formula	space group	theory	lowest optical phonon at the zone centre (negative if imaginary) [cm⁻¹]
Ti<sub>2</sub>TaSb	No. 123	DFT (PBEsol)	125.5
YZrPSe	R3m	PET-OMat-S (machine-learned potential)	144.3
Mg2Ti4CN	P-3m1	DFT (PBEsol)	54.48
CsPbCl<sub>2</sub>Br	No. 127	MACE-MPA-0 (machine-learned potential)	17.09
Zr<sub>3</sub>RuRh<sub>2</sub>	No. 164	DFT (PBEsol)	84.24
CoAl<sub>2</sub>TeO<sub>8</sub>	No. 65	PET-OMat-S (machine-learned potential)	115.2
Mg<sub>2</sub>Sc<sub>2</sub>Ir<sub>4</sub>B	No. 139	DFT (PBEsol)	82.90
PdNi<sub>5</sub>	No. 187	MACE-MPA-0 (machine-learned potential)	63.75
Cd<sub>3</sub>Zn<sub>2</sub>SeTe<sub>4</sub>	No. 44	PET-MAD-S 1.6 (machine-learned potential)	30.41
Y<sub>2</sub>BiSbO<sub>8</sub>	No. 65	SevenNet-0 (machine-learned potential)	99.21
Mn<sub>5</sub>Co<sub>2</sub>	No. 15	MEAM (force field)	105.7
Ti<sub>2</sub>AgAl<sub>3</sub>	No. 156	DFT (PBEsol)	54.94
HfSn3S5Se3	Pm	PET-MAD-S 1.6+D3(BJ) (machine-learned potential)	40.92
BiGaSnTe	No. 160	DFT-LDA	34.80
La<sub>6</sub>In<sub>2</sub>N	No. 225	DFT (PBEsol)	25.32
FePd<sub>5</sub>Cu<sub>6</sub>	No. 71	DFT (PBEsol)	87.29